First-principles data

crystal  space group  case  lab value  method  remark  ionization energy [eV]
SnGePI  Pmn2₁, #31  nanosheet, 1 monolayer  -  HSE06@PBE  -  5.4
cubic diamond (C)  -  (111) surface plane, 6.2-Å-thick slab passivated with hydrogen  -  HSE03  -  4.3
K2PtC2  P-3m1  (11-20) surface, 5.1 Å film  -  vdW-DF-C09  -  1.0
tetragonal ZrOS  -  (100) surface plane, slab thickness = 10.7 Å  -  DFT (PBEsol)  -  5.9
pyrite-type PtSb2  Pa-3  (001) surface, 13.1 Å film  -  DFT (LDA)  -  4.8
Al₄PBi₂Sb  P3m1, #156  (112̄0) surface plane, slab thickness = 10.8 Å  -  DFT (PBE)  -  4.6
WSeTe  P-3m1  sheet, 1 layer  -  rev-vdW-DF2  doubtful  4.8
fluorite CdF₂  -  (111) surface plane, slab thickness = 12.5 Å  CdF2 (Fm-3m): ionisation energy = 11.7 eV (photoemission threshold, UPS)  WC  -  8.2
SnTiS₄  Imma, #74  (110) surface plane, slab thickness = 7.5 Å  -  HSE03  -  6.5
InCu3O2  R-3m  (0001) surface, 13.0 Å film  -  DFT (PBEsol)  -  4.3
Ga₂TeSe  P6₃mc, #186  nanosheet, 2 monolayers  -  SCAN  doubtful  5.7
CaC2-type BaO₂  -  (001) surface plane, slab thickness = 3.4 Å  -  r²SCAN+rVV10  -  4.4
GaInSb₂  P3m1, #156  (112̄0) surface plane, slab thickness = 4.5 Å  -  DFT (PBE)  -  5.0
CsI  -  (110) film, about 11 Å thick, with Tl for the outermost Cs  -  DFT (LDA)  -  6.0
Al₂YInN₄  P3m1, #156  (112̄0) surface plane, slab thickness = 8.5 Å  -  DFT (PBE)  -  4.4
chalcopyrite CuGaSe2  I-42d  (110) surface, 7.8 Å film  -  DFT (LDA)  -  5.3
chalcopyrite InAgTe₂  -  (110) surface plane, slab thickness = 6.8 Å  -  DFT (PBE)  -  5.3
Bi₃Sb₃Se₄Te₅  Cm, #8  nanosheet, 2 monolayers  -  PBE+D3(BJ)  doubtful  4.9
InTe  -  Sb(Te) in a sheet, 1/18 substitution  -  DFT (r2SCAN)  -  5.5
RbCsSiBrI₅  Imm2, #44  (010) surface plane, slab thickness = 4.0 Å  -  MS2  -  5.7
stishovite (SiO₂)  P4₂/mnm, #136  (100) surface plane, slab thickness = 4.2 Å  SiO2 (amorphous): ionisation energy = 9.4 eV  DFT (PBEsol)  -  8.8
PdPtS₄  P2/m, #10  nanosheet, 1 monolayer  -  PBE+D3(BJ)  -  6.3
PbSb₂Te₄  R3̄m, #166  nanosheet, 1 monolayer  -  hybrid DFT (HSE06)  -  5.4
PbGeSSe  Pmn2₁, #31  (100) surface plane, slab thickness = 8.1 Å  -  revTPSS  -  4.6